amorphous oxide of Ga and Zn in the atomic ratio 2:1, O atom (bonded to 2 Ga and 1 Zn; 3.39 Å from the defect) at an O vacancy holding two H (charge +2; as one H on metal and a hydroxyl; the missing O was bonded to 2 Ga and 1 Zn; nearest metals Ga at 1.8 Å, Ga at 1.9 Å, Zn at 3.2 Å, Ga at 3.4 Å and Ga at 3.5 Å) by r2SCAN (remark: not checked against measurements; a learned potential made the glass; without the cell's charged background, about 0.2 eV higher per unit of positive charge; with the core hole its sign may differ) -> initial-state contribution to the O 1s binding energy shift from the average over O atoms in the defect-free film 0.00 eV, initial-state O 1s core-level shift (CLS) from the same atom's binding energy in the pristine structure 0.21 eV
amorphous oxide of In and Zn in the atomic ratio 1:2, O atom (bonded to 1 In and 3 Zn; 3.52 Å from the defect) at interstitial H (charge +1; as a hydroxyl; nearest metals Zn at 2.4 Å, Zn at 2.4 Å, Zn at 2.5 Å, Zn at 2.6 Å and In at 2.6 Å) by r2SCAN (remark: not checked against measurements; a learned potential made the glass; without the cell's charged background, about 0.2 eV higher per unit of positive charge; with the core hole its sign may differ) -> initial-state contribution to the O 1s binding energy shift from the average over O atoms in the defect-free film 0.29 eV, initial-state O 1s core-level shift (CLS) from the same atom's binding energy in the pristine structure 0.09 eV
amorphous In-Ga-Zn oxide (In:Ga:Zn = 10:1:1), O atom (bonded to 3 In; 3.84 Å from the defect) at an O vacancy holding one H (charge -1; as H on metal; the missing O was bonded to 3 In; nearest metals In at 1.8 Å, In at 2.2 Å, In at 2.2 Å, In at 2.9 Å and In at 3.6 Å) by r2SCAN (remark: not checked against measurements; a learned potential made the glass; it may ionize in a larger cell; metals trap two of the electrons, and in HSE06 such forms are almost never as stable as charge +1; without the cell's charged background, about 0.2 eV higher per unit of positive charge; with the core hole its sign may differ) -> initial-state contribution to the O 1s binding energy shift from the average over O atoms in the defect-free film -0.29 eV, initial-state O 1s core-level shift (CLS) from the same atom's binding energy in the pristine structure -0.26 eV
amorphous indium gallium zinc oxide with an atomic ratio of In:Ga:Zn = 1:2:1, O atom (bonded to 3 In and 1 Ga; to 2 In and 1 Ga without the defect; 3.14 Å from the defect) at an O vacancy holding one H (charge +1; as H on metal; the missing O was bonded to 2 In, 1 Ga and 1 Zn; nearest metals Zn at 2.0 Å, In at 2.2 Å, In at 2.3 Å, Ga at 2.5 Å and In at 3.3 Å) by r2SCAN (remark: not checked against measurements; a learned potential made the glass; without the cell's charged background, about 0.2 eV higher per unit of positive charge; with the core hole its sign may differ) -> initial-state contribution to the O 1s binding energy shift from the average over O atoms in the defect-free film -0.07 eV, initial-state O 1s core-level shift (CLS) from the same atom's binding energy in the pristine structure 0.19 eV